[r2SCAN+rVV10] triclinic BaV₂O₂F₈ (space group P1̄): single-crystal elastic constant C44 = 28.6 GPa, single-crystal elastic constant C55 = 20.2 GPa, single-crystal elastic constant C66 = 31.4 GPa, single-crystal elastic constant C14 = -1.5 GPa, single-crystal elastic constant C15 = -1.7 GPa, single-crystal elastic constant C16 = -13.5 GPa
[r2SCAN] orthorhombic Y₂CoRhGa (space group Imm2): single-crystal elastic constant C11 = 149 GPa, single-crystal elastic constant C12 = 78.1 GPa, single-crystal elastic constant C13 = 87.3 GPa, single-crystal elastic constant C22 = 154 GPa, single-crystal elastic constant C23 = 59.9 GPa, single-crystal elastic constant C33 = 169 GPa